Calculated properties

rev-vdW-DF2 run on atomic Cl adsorbed on Al/Ni-terminated NiAl(110) finished: change in zero-point vibrational energy (ZPVE) upon adsorption = 0.02 eV, net charge of the adsorbed species by Bader analysis = -0.70 e, ΔΦ upon adsorption (1 adsorbate per 0.94 nm²) = 0.01 eV, highest harmonic vibrational frequency of the adsorbate = 219 cm-1
PBEsol (partly with r²SCAN force constants) + T-matrix and Boltzmann transport run on monoclinic HfO2 [P21/c], F on O's site, threefold O site, charge -1, no free-carrier scattering, 1e20 defects/cm³, averaged over directions (remark: the same calculation in r2SCAN missed its lab check on dopants that give free carriers; the defect's scattering is probably a little low; the change in the bonds probably reaches beyond the atoms calculated; the host's anharmonic force constants fit less well than usual; sensitive to a small gap between the defect's levels) finished: κ_ph at 300 K for a 20 nm phonon-boundary scattering length = 4.73 W m-1 K-1, κ_ph at 300 K for a 100 nm phonon-boundary scattering length = 7.16 W m-1 K-1, κ_ph at 300 K for a 1000 nm phonon-boundary scattering length = 9.89 W m-1 K-1
rev-vdW-DF2 run on H2 adsorbed on Ru(0001) precovered with 2.5 chd per nm², 1.59 nm² cell, chd: 1,3-cyclohexadiene (remark: an adsorbed state may be short-lived) finished: net charge of the adsorbed species by Bader analysis = -0.07 e, work-function difference between the surface with and without the adsorbate = 0.00 eV, highest harmonic vibrational frequency of the adsorbate = 2165 cm-1
r²SCAN molecular dynamics run on bare W(100), one impact of a neutral 8 eV He atom, incident along the normal, on a line that passes 0.46 Å from W at the top and 1.80 Å from W 1.5 Å below the top, slab at 0 K (remark: one trajectory, not a mean) finished: kinetic energy of the retained atoms at the end of the 95 fs run = 0.16 eV, final potential energy gain after 95 fs = 0.32 eV, E_diss (damping into the surrounding solid, end of the 95 fs run) = 0.01 eV
optB88-vdW//r²SCAN+rVV10 run on Si(110), with one H on each top Si atom, reaction Si-H* + MoO2Cl2 → Si-(MoO2Cl2·H)*, 1.25 nm² cell (remark: not checked against measurements) finished: adsorbed-product state energy with respect to the isolated reactants = -0.59 eV
r²SCAN on r²SCAN+rVV10 geometries run on β-Si3N4(0001) with 6.0 NH2 and 6.0 NH per nm², N atom (in C6H18HfN3; bonded to 2 C and Hf; accepting an H bond from N; one of 3 alike) of the adsorbed product of the step N-H* + HfCp(NMe2)3 → N-Hf(NMe2)3* + CpH, coverage 0.67 per nm² (remark: the product may have lower forms) finished: ground-state Bader charge of N = -1.29 e, Q_Bader of N (final state, incl. core-hole charge) = -1.20 e, adsorbate Bader electron gain in the core-hole state (overstates charge transfer) = 0.16, full span of initial-state N 1s XPS shifts within the set of like atoms (highest − lowest) = 0.35 eV
HSE06 run on V_O–H complex near the a-HfO2/a-In2O3 interface, 1.0 Å into the amorphous HfO2 from interface 1 (remark: one site in one model) finished: M_tot (spin) for charge state +1 = 0.00 Bohr magnetons, shortest bond distance from the H atom, to a neighbouring In, charge state +1 = 2.007 Å, IAO partial charge on H (charge state +1) = -0.28 e
r2SCAN run on titanium nitride [Fm-3m, No. 225], bound F–vacancy pair, with the vacancy on the Ti site,, F next to 3 Ti and 4 N, including the vacancy's formation, F taken from F2 gas, removed Ti referred to the pure element (remark: not checked against measurements) finished: solution energy E_sol excluding zero-point energy = 3.44 eV, E_sol (with ZPE) = 3.49 eV
HSE06 on r²SCAN geometries run on amorphous InGaZnO4 (cooled at 3 K/ps), O atom (neighbours Ga at 1.82 Å (which has 4 O), Zn at 1.91 Å (4 O), Ga at 1.92 Å (4 O); 2.49 Å from the defect) at interstitial H (charge -1; as H on metal; nearest metals Zn at 1.7 Å, Ga at 1.8 Å, Ga at 3.0 Å, Zn at 3.3 Å and Ga at 3.3 Å) (remark: such values missed their lab check; a learned potential made the glass; usually not the lowest form at this charge; includes a lasting rearrangement of the glass) finished: C_Q (e²qQ/h) of ¹⁷O = 5.98 MHz, electric field gradient asymmetry parameter = 0.61
scalar-relativistic r²SCAN run on an isolated pair of neutral Mg and Co atoms, lowest electronic state found, spin-unrestricted (remark: spin-contaminated, so the true ground state's may differ) finished: N_α − N_β at R = 1.4 Å = 1, N_α − N_β at R = 1.5 Å = 1, N_α − N_β at R = 1.6 Å = 1
HSE06 run on rutile titanium dioxide, oxygen–titanium divacancy (Va_O–Va_Ti), charge -1, spin 1/2, about C1 symmetry, nucleus: O with 3 Ti at 1.95 to 1.98 Å, 2.45 Å from the atom with the most spin (remark: this charge is never the stable one) finished: isotropic ¹⁷O HFCC = -23.1 MHz, uniaxial hyperfine constant b of the oxygen-17 nucleus (A∥ = a + 2b) = -17.7 MHz, e²qQ/h for ¹⁷O = 1.65 MHz, asymmetry parameter η = 0.73, spin density integrated over the atom's Voronoi cell = 0.103 electrons, s-orbital spin population in the atom's PAW sphere = 0.004 electrons
B2GP-PLYP-D3(BJ)//ωB97X-D3(BJ) run on the gas-phase dissociative ionization e⁻ + ZnCl(OCH2CF3) → ZnCl⁺ + OCH2CF3 + 2 e⁻ (remark: not checked against measurements) finished: 0 K thermochemical threshold energy = 12.68 eV
r2SCAN run on L12 Al3Zr(111) under a thin melt-quenched TiN layer, layer of 43 atoms per nm², mean of 2 samples, 116 Å² surface cell (remark: not checked against measurements; a learned potential made the layer; so thin a layer can crystallize, which makes the result depend on the cell; a wider cell would probably scatter more; a lower electronic state was found but not used) finished: share of surface-reflected electrons that conserve k∥ = 0.49, electron interband reflection coefficient = 0.24
PBE0-D3(BJ)//ωB97X-D3(BJ) run on gaseous MeCHO, name: acetaldehyde finished: vertical ionisation energy (VIE) = 10.07 eV, adiabatic ionization potential = 9.96 eV
PBE0-D3(BJ) run on the gas-phase reaction RuH2(PF3)4 → RuH2(PF3)3 + PF3 (remark: the same calculation in ωB97M-V missed its lab check) finished: reaction enthalpy at 298 K = 189.7 kJ mol⁻¹, reaction entropy ΔS at T = 298 K and p = 1 bar = 176 J/(mol K)
r²SCAN-D4//ωB97X-D3(BJ) run on the gas-phase dissociative electron attachment e⁻ + CHBrI2 → CHBrI + I⁻ (remark: not checked against measurements) finished: 0 K thermochemical threshold energy = -1.28 eV
optB88-vdW on rev-vdW-DF2 geometries run on Au(111) (clean surface), ordered monolayer of the thiol C7H8S (R-SH → RS* + ½ H2, R = benzyl), 3.43 molecules per nm², 1 per cell (remark: not checked against measurements; noisy by about 0.05 eV; without the herringbone reconstruction) finished: φ (uncoated substrate) = 5.47 eV
HSE06 on r²SCAN geometries run on a-In-Zn-O (cation ratio In:Zn = 1:5), Zn atom (bonded to 5 O at 2.01 to 2.33 Å), defect-free, quenched sample 2 (remark: such values missed their lab check; a learned potential made the glass) finished: ⁶⁷Zn NQCC (C_Q) = -11.3 MHz
PBE0-D3(BJ)//ωB97X-D3(BJ) run on the gas-phase dissociative ionization e⁻ + WF5(OH) → WF4(OH) + F⁺ + 2 e⁻ (remark: not checked against measurements) finished: 0 K thermochemical threshold energy = 22.14 eV
ωB97M-V/SMD//B3LYP-D4 with 12 explicit outer waters run on the aqueous equilibrium [TiF5(OH)]²⁻ + HF ⇌ [TiF6]²⁻ + H2O (remark: not checked against measurements, and ωB97M-V/SMD's mean absolute error on binding constants is 1.8 log units) finished: logarithmic equilibrium constant log K at 25 °C = 6.2, standard-state reaction Gibbs free energy (25 °C) = -35.4 kJ mol⁻¹
PBE0-D3(BJ)//ωB97X-D3(BJ) run on gaseous HfMe2, name: dimethylhafnium (remark: not checked against measurements) finished: anion vertical electron detachment energy (VEDE) = 0.47 eV
TASK run on O vacancy in the near-interface region of a SiO2/Si3N4 heterostructure, 5.1 Å into the amorphous SiO2 from interface 1, at a site bonded to 2 Si (remark: one site in one model; includes a wider rearrangement of the stack; not converged with the cell's size; the same calculation in HSE06 missed its lab check) finished: spacing of the (q/q−1) and (q+1/q) charge transition levels, U_eff = ε(q/q−1) − ε(q+1/q), at q = +1 = 0.17 eV
r²SCAN-D4//ωB97X-D3(BJ) run on gas-phase reaction HfI4 + cyclo[NHSiH2NHSiH2] → Hf(NHSiH2NHSiH2I)I3, second reactant: a molecular model of a silazane ring of two Si; surface modeled: silicon nitride (remark: not checked against measurements; a structure keeps a stray imaginary mode) finished: ΔH‡ (298 K, singlet path, vs. separated reactants) = -7.5 kJ mol⁻¹
transition-state theory on rev-vdW-DF2//r²SCAN+rVV10 run on bare (110) face of molybdenum, reaction iPrOH → C3H7O* + H* (by C-H scission; iPrOH = isopropanol), 1.12 nm² cell, gas at 10 Pa (remark: this method missed its lab check on sticking probabilities; with estimated vibrations) finished: decadic logarithm of the rate coefficient in s⁻¹ for reaction out of the adsorbed state at 250 °C = 7.8